Calculated properties

Compound	Space group	Case	observed	Functional	Remark	Result
Se	#5	-	Se (amorphous): Young's modulus = 10.3 GPa (293 K), Poisson's ratio = 0.33; Se (gray, P3121): shear modulus = 6.46 GPa	DFT (LDA)	doubtful: it relaxed to a cell whose proportions differ from the given one's by over 8%	Voigt–Reuss–Hill shear modulus 26.28 GPa; Young's modulus E in the Hill approximation 64.39 GPa; isotropic Poisson ratio (VRH) 0.225
MgRuSn4	I4/mcm	Fe substituting for Ru, 1 in 4	-	SevenNet-0 (machine-learned potential)	-	substitutional energy 1.04 eV
(11-20) ordered Si0.5Ge0.25Sn0.25 surface	#156	8.2 Å slab, dangling bonds saturated with H	-	DFT (PBE)	-	conduction band minimum below the vacuum level 3.37 eV
CaO	-	(001)-oriented film, ca. 14 Å thick, outermost calcium exchanged for magnesium	-	hybrid DFT (HSE06)	-	computed band gap 4.37 eV